Compound & Space group & Functional & Lowest optical phonon at Γ (negative if imaginary) by a learned potential [cm⁻¹] & Highest phonon at Γ without the LO shift by a learned potential [cm⁻¹] & Lowest phonon among the waves that double the cell (negative if imaginary) by a learned potential [cm⁻¹] & Most imaginary phonon (negative, or 0 if there is none) by a learned potential [cm⁻¹] & Top of the phonon spectrum by a learned potential [cm⁻¹] \\
\hline
AuWSe3 & P21/m & PET-MAD, harmonic, on a structure that the potential relaxed and DFT didn't & 5 & 307 & -12 & -12 & 307 \\